First-principles data

compound, space group, case, functional, remark, γ_surf [J m-2]
Hf2In5, P4/mbm, "(100) surface, 10.2 Å film", WC, doubtful: it includes the strain energy of another functional's geometry, 1.28